DFT results

S adsorbed on clean ZrN(100), coverage 9.5 nm⁻², 0.84 nm² cell
functional: r2SCAN+rVV10
remark: a rebuilt layer, which a real surface needn't reach; from a provisional projection; the slab may be too thin
average S–Zr ICOHP of added S bonded to 3 Zr: -3.63 eV
mean ICOBI per S–Zr bond, added S with 3 Zr neighbours: 0.70